DFT results

Calculations on perovskite-phase BaZrO3 with Sn occupying 6 of the Zr sites in 8 formula units (one quasi-random cell, stress-free) with r²SCAN+rVV10 (remark: not checked against measurements) yield an energy relative to 0.25 perovskite BaZrO3 + 0.75 perovskite BaSnO3 of -53.6 meV per formula unit.